Calculated properties

compound; space group; system; theory; remark; result
B2 YRh; Pm-3m; -; PBEsol; without LO-TO splitting; maximum zone-center phonon frequency (no LO-TO splitting) 146 cm⁻¹
L10 titanium monoaluminide; -; at 15 GPa; r2SCAN; -; "ρλ perpendicular to the c-axis 7.716 10⁻¹⁶ Ω m²; bulk resistivity × MFP, c direction 9.887 10⁻¹⁶ Ω m²"